DFT results

With r2SCAN, we obtain for Ge3S2Te (P-3m1) a volume of 21.9 Å³ per atom.

With PBEsol, we obtain for Cd2ZnSe3 (P3m1) (-0.75% biaxial strain in the (11-20) plane) a mean electron mass of 0.06 electron masses.